DFT results

According to PET-OMat-S+D3(BJ) (machine-learned potential), YScGaN3 (P3m1) has an incompressibility of 183 GPa.
At the PBEsol level, inverse perovskite Ti₃InC shows an incompressibility of 159 GPa.
At the r2SCAN level, Hf₂TiC₂N (#156) shows an incompressibility of 255 GPa.
In experiments on Pt (Fm-3m), the bulk modulus is 278.3 GPa (298 K, isothermal). At the PBE level, fcc platinum shows an incompressibility of 253 GPa.
At the PET-MAD-S 1.6 (machine-learned potential) level, RhIrAgCu (#156) shows an incompressibility of 173 GPa.
According to SevenNet-l3i5 (machine-learned potential), ordered Sn₀.₅Ge₀.₂₅Si₀.₂₅ (#115) has an incompressibility of 55 GPa.
At the r2SCAN level, NbMoCN (#156) shows an incompressibility of 329 GPa.
At the PBEsol level, CsCl-type CaPd (Pm-3m) shows an incompressibility of 63 GPa.
According to PBEsol, Al₃N₂P (#156) has an incompressibility of 128 GPa.
According to PBEsol, ordered HgSe₀.₂₅S₀.₇₅ (#215) has an incompressibility of 58 GPa.
In the lab, Ir (Fm-3m) shows a bulk modulus of 371 GPa (polycrystal, 298 K). At the r2SCAN level, fcc iridium (#225) shows an incompressibility of 379 GPa.
According to PET-OMAD-S (machine-learned potential), ordered Ba₀.₅Sr₀.₅Cl₂ (#123) has an incompressibility of 36 GPa.